DFT results

formula & space group & experiment & functional & magnetic moment [μB per atom] \\
\hline
CsNaAg$_2$Te$_2$ (cesium sodium silver telluride) & P$\bar{3}$m1 & - & r²SCAN+rVV10 & 0.0 \\
Li9GeAsS & Imm2 & - & HSE06 & 0.0 \\
BaZn2(PO4)2 & P321 & - & r²SCAN & 0.0 \\
ZnNiMnO$_4$ (zinc nickel manganese oxide) & Imma & ZnNiMnO4 (spinel, Fd-3m): saturation moment per atom = 0.124 μB (4.2 K) & r²SCAN & 0.1 \\